Computed values

m-HfO<sub>2</sub> (001) slab in vacuum (P21/c, 6 cation layers), 26 Å² surface cell, 2 NH<sub>3</sub> added to each of the top and bottom faces | HSE06 on r2SCAN+rVV10 geometries (remark: this method missed its lab check; sensitive to the arrangement of H; the k-mesh can miss a band edge) | ionisation energy (from the bulk band edge, mean of both faces) 5.21 eV
substrate-free ZrO<sub>2</sub> film 8 cation layers thick, cut parallel to the (101) plane of the tetragonal P42/nmc crystal, indices w.r.t. 3.6×3.6×5.2 Å cell, O swapped for 2 F on both sides, 4× per side per 45 Å² | r2SCAN+rVV10 (remark: the same calculation in HSE06 missed its lab check; it may have no barrier to the lower form; only metastable; the k-mesh can miss a band edge) | ionisation energy (from the bulk band edge, face with the higher vacuum level) 9.26 eV | ionisation energy (from the bulk band edge, face with the lower vacuum level) 9.23 eV
free-standing (001) slab of polar orthorhombic (Pca21) Hf<sub>0.5</sub>Zr<sub>0.5</sub>O<sub>2</sub> with 8 cation layers, polar axis: c, cation order: alternating Hf/Zr planes, substitution: 2 F for one O, substitutions per face: 2 per 26 Å² cell, face labels: by as-cut polarization | r2SCAN+rVV10 (remark: not checked against measurements; the film left that phase as it relaxed, and what it became depends on the search; the k-mesh can miss a band edge) | ionisation energy (polarization's positive face) 7.80 eV | ionisation energy (polarization's negative face) 7.81 eV | electron affinity (polarization's positive face) 3.45 eV | electron affinity (polarization's negative face) 3.46 eV | theoretical band gap (counting any surface states) 4.35 eV